Simulation summary

Formula; Functional; Energy from the start [eV]
Si: silicon with 1 C, 2 O and 2 H added, structure 85989d; PBEsol; -5.56